{"compound": "Ta₂NbC₃", "space_group": "P-3m1", "system": "neutral niobium vacancy, simulation box of 48 atoms", "method": "r2SCAN+SOC", "density of electronic states g(E) within roughly 0.4 eV on either side of the Fermi level [states/eV per atom]": 0.294}
{"compound": "LaIr2Al3", "space_group": "P6/mmm", "system": "neutral Al-on-Ir antisite, 36-atom cell, from the pure elements", "method": "PBEsol", "E_f [eV]": 1.1}
{"compound": "ordered Cu₂ZnSiS₃Te₀.₅Se₀.₅", "space_group": "Pm", "method": "vdW-DF", "remark": "doubtful: it includes the strain energy of another functional's geometry", "heat of formation [eV per atom]": -0.5}
{"compound": "Cd2HgZnS4", "space_group": "I-4", "system": "neutral Zn-on-Hg antisite, 32-atom cell, from the pure elements", "method": "LDA", "remark": "doubtful: it includes the strain energy of another functional's geometry", "E_f [eV]": -0.9}
{"compound": "MoFe4Pt", "space_group": "F-43m", "method": "optB86b-vdW", "remark": "doubtful", "density of electronic states g(E) within roughly 0.4 eV on either side of the Fermi level [states/eV per atom]": 0.853, "spin polarisation of the electronic states near the Fermi level [%]": -7.96, "maximum local spin moment [Bohr magnetons]": 1.788}
{"compound": "ordered LiBa₀.₅Ca₀.₅P", "space_group": "P-3m1", "method": "r2SCAN", "a [Å]": 4.424, "length of lattice vector c [Å]": 7.814}
{"compound": "GeTiTe₃", "space_group": "R-3", "system": "2D slab, 1-layer", "method": "rVV10", "cleavage energy [J/m2]": 0.4}
{"compound": "Sc₇NiI₁₂", "space_group": "R-3", "method": "HISS", "computed E_LUMO − E_HOMO [eV]": 1.595, "maximum local spin moment [Bohr magnetons]": 0.779}
{"compound": "Ni6AuAg3InSn", "space_group": "P3m1", "method": "PBEsol", "C33 [GPa]": 223.9, "C44 [GPa]": 37.03, "maximum phonon frequency at Γ (simulation cell) [cm^-1]": 302.0, "enthalpy of mixing ΔH_mix from the P3m1 end members Ni₆AuAg₃In₂ and Ni₆AuAg₃Sn₂ [meV atom⁻¹]": -0.858, "Poisson's ratio (Voigt–Reuss–Hill average)": 0.347, "longitudinal sound velocity v_l (polycrystalline) [km/s]": 4.396}
{"compound": "NpAsTe", "space_group": "P4/nmm", "method": "LDA", "computed bandgap [eV]": 0.0}
{"compound": "Nb2WMo4", "space_group": "Fmm2", "system": "Ta substituting for Nb (next to 2 Mo, 4 Nb and 2 W), 12.5% Ta", "method": "HISS", "density of electronic states g(E) within roughly 0.4 eV on either side of the Fermi level [states/eV per atom]": 0.419}
{"compound": "La5YAs6", "space_group": "C2/m", "system": "neutral Y interstitial, 36-atom cell", "method": "LDA", "density of electronic states g(E) within roughly 0.4 eV on either side of the Fermi level [states/eV per atom]": 0.248}
{"compound": "Ti₅Pt₃", "space_group": "P-4m2", "system": "substitutional cobalt on the platinum site (12-fold site), 1 in every 12 substituted", "method": "PBEsol", "energy of substitution [eV]": 1.5}
{"compound": "ordered GaP₀.₇₅Sb₀.₂₅", "space_group": "Cm", "method": "r2SCAN+D3(BJ)+SOC", "remark": "doubtful: it includes the strain energy of another functional's geometry", "heat of formation [eV per atom]": -0.4}
{"compound": "Ca₃Mg₂Cu₂P₄", "space_group": "P-3m1", "system": "neutral copper-on-phosphorus antisite defect (7-fold site), simulation box of 33 atoms", "method": "r2SCAN", "average outward displacement of the defect's nearest neighbors [Å]": 0.070, "largest displacement of a host atom [Å]": 0.554}
{"compound": "Hg₃InGa₂Te₃I₃", "space_group": "P31m", "method": "rVV10", "direction-averaged hole mass m_h (harmonic mean) [m₀]": 0.280, "VRH shear modulus G [GPa]": 11.20, "Hill-averaged Young's modulus [GPa]": 29.00, "maximum phonon frequency at Γ (simulation cell) [cm^-1]": 221.6, "enthalpy of mixing ΔH_mix from the P3m1 end members HgGaTeI and HgInTeI [meV atom⁻¹]": 0.553, "Poisson's ratio (Voigt–Reuss–Hill average)": 0.295}